* boron nitride [R3m]: vdW-DF-cx calculated band gap 5.50 eV; vs measured: BN (hexagonal, P63/mmc): band gap = 5.8 eV (direct)